First-principles data

MoTaV2P4 (space group P-6m2); r2SCAN+rVV10; calculated band gap 0.00 eV
Zr3HfSe8 (space group R-3m), +5.4% shear strain between [0001] and [1-100]; DFT-r2SCAN; mean distance to the nearest neighbour 2.679 Å; shortest distance from Hf to its first shell of neighbours 2.645 Å; longest distance from Hf to its first shell of neighbours 2.915 Å
Sn2Ag3Cu3 (space group R3m); MACE-MPA-0 (machine-learned potential); lowest optical phonon at the zone centre (negative if imaginary) 12.42 cm⁻¹
VInTe4 (space group P2_1/m), spins ferromagnetic; LAK (remark: doubtful: it includes the strain energy of another functional's geometry); energy of formation -0.14 eV/atom
W3ZrSi5 (space group Cm); optB88-vdW; energy of formation -0.07 eV/atom
CrNbTiN3 (space group P-3m1), P-3m1 order with 33% unlike pairs; DFT-r2SCAN; density of states within about 0.4 eV of the Fermi level 0.401 states/eV per atom; spin polarisation near the Fermi level -4.82 %; largest spin moment on one atom 2.498 μB
ZrSi3O8 (space group P2/m); DFT (LDA) (remark: without LO-TO splitting); top optical phonon 931 cm-1
antimony monophosphide (SbP), two-dimensional crystal; PET-MAD-S 1.6 (machine-learned potential) (remark: doubtful: it relaxed to a cell whose proportions differ from the given one's by over 8%); energy of formation 0.14 eV/atom
SnSi2O6 (space group C222), -1.6% biaxial strain in the (001) plane; DFT-PBEsol; energy relative to the unstrained cell 2.516 meV/atom; mean in-plane stress, positive in tension -1.416 GPa
Mo3W4 (space group C2/m), -0.75% uniaxial strain along [001]; DFT-PBE; density of states within about 0.2 eV of the Fermi level 0.530 states/eV per atom
trigonal elemental selenium; PBE+D3(BJ); bulk modulus 28 GPa; vs experiment: bulk modulus 7.9 GPa (298 K, isothermal, crystalline)
stannite Cu2CdSnSe4 (space group I-42m), -0.8% biaxial strain in the (001) plane; DFT-HSE06; calculated band gap 0.61 eV; vs experiment: unstrained Cu2CdSnSe4 (stannite, I-42m): band gap 0.94 eV (300 K, direct, average or recommended value)
In3BiSe3Te3, two-dimensional crystal; DFT-PBEsol (remark: doubtful: the gap is so narrow that the bands may be inverted); mean electron mass 0.58 m_e
alpha-nickel sulphide (space group P6_3/mmc), +3.6% biaxial strain in the (0001) plane; DFT (LDA); lowest optical phonon at the zone centre (negative if imaginary) -39.16 cm⁻¹
AlGaN2 (space group P3m1); DFT-PBE; calculated smallest direct gap 2.817 eV
ZnCdSSe (space group Pmm2), +1.6% biaxial strain in the (001) plane; SevenNet-0 (machine-learned potential); volume 25.0 Å³/atom
VTa3O10 (space group Amm2), +2.25% biaxial strain in the (100) plane, other dimensions held; DFT-PBE; mean distance to the nearest neighbour 1.838 Å; shortest distance from V to its first shell of neighbours 1.735 Å; longest distance from V to its first shell of neighbours 2.009 Å
RuPd (space group P4/mmm); PET-OMat-S (machine-learned potential); volume 14.4 Å³/atom
Bi2InAgO7 (space group I-4m2), at 2.5 GPa; AM05; volume 15.1 Å³/atom
Al2GaPAs2 (space group I-4m2); PET-OMAD-S (machine-learned potential); energy of formation -0.43 eV/atom
dhcp copper; DFT-PBEsol (remark: without LO-TO splitting); top optical phonon 269 cm-1
SnCdCe2O6 (space group R3); DFT-PBEsol; density 6.763 g/cm³; mean distance to the nearest neighbour 2.252 Å; lattice constant a 5.946 Å; lattice constant c 14.61 Å; mean distance from the Cd site to its 6 nearest neighbours 2.379 Å
CrNa3F7 (space group Cm); PBE+U; lattice constant a 7.512 Å; lattice constant b 7.767 Å; lattice constant c 6.000 Å; β of the conventional cell 124.0 °
alpha-rhombohedral elemental boron, +1.5% uniaxial strain along [1-100]; PBE0@PBE; calculated band gap 2.63 eV; vs experiment: unstrained B (phase not stated): band gap 1.5 eV (approximate)
AlGaPSb (space group Pmm2), +2% biaxial strain in the (010) plane, other dimensions held; DFT-r2SCAN; energy relative to the unstrained cell 9.708 meV/atom; mean in-plane stress, positive in tension 3.038 GPa
ZnK4As2 (space group C222_1); HSE06@PBE; calculated band gap 1.48 eV
aluminum orthotantalate (AlTaO4) (space group I-4m2); LAK; calculated smallest direct gap 3.173 eV
InAl5Sb6 (space group P31m), -2% biaxial strain in the (0001) plane; PET-OMat-S (machine-learned potential); energy relative to the unstrained cell 8.129 meV/atom; mean in-plane stress, positive in tension -2.136 GPa
PdNiGeSi (space group P21/m), +3% biaxial strain in the (001) plane; DFT-PBE; volume 14.8 Å³/atom
arsenopyrite iron arsenide sulfide; DFT-PBEsol; calculated band gap 0.79 eV; vs experiment: band gap 0.78 eV
Ba2TaIrO6 (space group P4/mmm); MACE-MPA-0 (machine-learned potential); energy of formation -2.44 eV/atom
Fe2LaBSi (space group Cmcm); DFT-PBE; largest spin moment on one atom 1.260 μB